Simulation summary

Q: What does r2SCAN give for CuPt4La2Si3 [P-4m2, #115] (remark: metallic, and in good metals electrons carry most of the heat)?
A: The Pugh's ductility index (B/G) is 3.83, the longitudinal sound velocity is 4.31 km/s, the transverse speed of sound is 1.89 km/s, the average sound velocity is 2.14 km/s, the characteristic Debye temperature Θ is 242 K and the κL,min is 0.65 W m⁻¹ K⁻¹.

Q: What does r2SCAN give for Sm2O2Se [P-3m1, #164]?
A: The Pugh's ductility index (B/G) is 1.84, the longitudinal sound velocity is 5.17 km/s, the transverse speed of sound is 2.90 km/s, the average sound velocity is 3.23 km/s, the characteristic Debye temperature Θ is 363 K and the κL,min is 0.87 W m⁻¹ K⁻¹.

Q: What does r2SCAN+rVV10 give for Bi5Y6Te [C2/m, #12] (remark: metallic, and in good metals electrons carry most of the heat)?
A: The Pugh's ductility index (B/G) is 1.61, the longitudinal sound velocity is 3.84 km/s, the transverse speed of sound is 2.24 km/s, the average sound velocity is 2.48 km/s, the characteristic Debye temperature Θ is 236 K and the κL,min is 0.47 W m⁻¹ K⁻¹.

Q: What does r2SCAN give for AlSr2Si2 [C2/m, #12] (remark: metallic, and in good metals electrons carry most of the heat)?
A: The Pugh's ductility index (B/G) is 1.39, the longitudinal sound velocity is 5.23 km/s, the transverse speed of sound is 3.17 km/s, the average sound velocity is 3.51 km/s, the characteristic Debye temperature Θ is 351 K and the κL,min is 0.73 W m⁻¹ K⁻¹.

Q: What does r2SCAN+rVV10 give for C3H9Li2NO7S [P-1, #2]?
A: The Pugh's ductility index (B/G) is 2.30, the longitudinal sound velocity is 4.76 km/s, the transverse speed of sound is 2.50 km/s, the average sound velocity is 2.79 km/s, the characteristic Debye temperature Θ is 405 K and the κL,min is 1.3 W m⁻¹ K⁻¹.

Q: What does r2SCAN give for Co4FeZr [F-43m, #216] (remark: metallic, and in good metals electrons carry most of the heat)?
A: The Pugh's ductility index (B/G) is 2.53, the longitudinal sound velocity is 5.80 km/s, the transverse speed of sound is 2.95 km/s, the average sound velocity is 3.30 km/s, the characteristic Debye temperature Θ is 421 K and the κL,min is 1.2 W m⁻¹ K⁻¹.

Task: estimate the r2SCAN+U result for FeNaPO4 [Pnma, #62].
Answer: Pugh's ductility index (B/G) 2.03, longitudinal sound velocity 6.50 km/s, transverse speed of sound 3.55 km/s, average sound velocity 3.96 km/s, characteristic Debye temperature Θ 528 K and κL,min 1.5 W m⁻¹ K⁻¹

Q: What does r2SCAN give for Cu2Mg5Sr [Immm, #71] (remark: metallic, and in good metals electrons carry most of the heat)?
A: The Pugh's ductility index (B/G) is 1.98, the longitudinal sound velocity is 4.74 km/s, the transverse speed of sound is 2.60 km/s, the average sound velocity is 2.90 km/s, the characteristic Debye temperature Θ is 305 K and the κL,min is 0.69 W m⁻¹ K⁻¹.